Simulation summary

BiAuSc2O6 [Imm2] was studied in r2SCAN+rVV10, where its mean atomic volume equals 12.4 Å^3/atom.